Simulation summary

According to rVV10, MnRu$_2$As (space group P4/mmm) (120° spin-spiral state) has a density of states N(E) averaged over approximately E$_F$ ± 0.4 eV of 0.810 states/eV per atom and a maximum atom-resolved spin moment of 3.109 μB.